DFT results

According to DFT (r2SCAN), Cr2VBO6 (Pna21) (element: B) has a mean screening shift of B 1s of 2.14 eV.